Simulation summary

Formula, Symmetry, Case, Functional, Remark, Result
K2Na2SiO4, C2/m, -, r2SCAN, -, frequency of the lowest Γ-point optical mode (negative values denote imaginary frequencies) -326.3 cm⁻¹
Ti-Cu-Al compound TiCuAl6, P4/mmm, -, PBEsol, -, frequency of the lowest Γ-point optical mode (negative values denote imaginary frequencies) 69.65 cm⁻¹
titanium platinum silicide (TiPt6Si4), P-6m2, -, PBEsol, -, frequency of the lowest Γ-point optical mode (negative values denote imaginary frequencies) 29.56 cm⁻¹
titanium nickel silicide (TiNiSi4), R-3m, -, PBEsol, -, frequency of the lowest Γ-point optical mode (negative values denote imaginary frequencies) 157.1 cm⁻¹
zinc-blende BeTe, -, "ε_[110] = -0.75%, uniaxial", HSE06, -, frequency of the lowest Γ-point optical mode (negative values denote imaginary frequencies) 474.8 cm⁻¹
CuF3, C2/m, -1.6% biaxial strain in the (001) plane, HSE06+D3(BJ), -, frequency of the lowest Γ-point optical mode (negative values denote imaginary frequencies) 172.6 cm⁻¹
sodium rhodium fluoride (NaRhF6), R-3, -2.4% biaxial strain parallel to (0001), SevenNet-0 (machine-learned potential), doubtful: it relaxed to a cell whose proportions differ from the given one's by over 8%, frequency of the lowest Γ-point optical mode (negative values denote imaginary frequencies) 44.11 cm⁻¹
zirconium tungsten molybdenum nitride (ZrWMoN2), Cc, -, PBEsol, -, frequency of the lowest Γ-point optical mode (negative values denote imaginary frequencies) 132.6 cm⁻¹; λ 0.527; electron MFP at room temperature 3.527 nm
Pd-Cu-Sn compound Pd2CuSn, I4/mmm, -1.5% biaxial strain parallel to (010), PBEsol, -, frequency of the lowest Γ-point optical mode (negative values denote imaginary frequencies) 100.8 cm⁻¹
Nb6C2ON3, Cm, "(001) in-plane biaxial strain of +2.4%, no out-of-plane cell relaxation", PBEsol, -, frequency of the lowest Γ-point optical mode (negative values denote imaginary frequencies) 174.0 cm⁻¹
Ti-Mo compound TiMo3, Immm, -, HSE06, -, frequency of the lowest Γ-point optical mode (negative values denote imaginary frequencies) 186.4 cm⁻¹
MgBa2S2Br2, I4/mmm, -1% biaxial strain parallel to (100), r2SCAN, -, frequency of the lowest Γ-point optical mode (negative values denote imaginary frequencies) 54.33 cm⁻¹; average ε∞ 3.989; polarization-averaged long-wavelength refractive index 1.997
Zr-Ga-Al compound ZrGa2Al, I-4m2, -, PBEsol, -, frequency of the lowest Γ-point optical mode (negative values denote imaginary frequencies) 68.61 cm⁻¹; ρph(300 K) in the ab plane 12.03 μΩ-cm; e-ph resistivity at room temperature (I ∥ c) 13.39 μΩ-cm; λ 0.256; electron MFP at room temperature 13.07 nm
Ir6SiGe, I-42m, -, HSE06, -, frequency of the lowest Γ-point optical mode (negative values denote imaginary frequencies) 68.78 cm⁻¹
Ta-Cu-Al compound Ta3CuAl2, P2/m, -, PBEsol, -, frequency of the lowest Γ-point optical mode (negative values denote imaginary frequencies) 67.91 cm⁻¹; λ 0.512; electron MFP at room temperature 5.830 nm
TiHfN2O, I4mm, "(110) in-plane biaxial strain of +1.6%, no out-of-plane cell relaxation", PBEsol, -, frequency of the lowest Γ-point optical mode (negative values denote imaginary frequencies) 172.1 cm⁻¹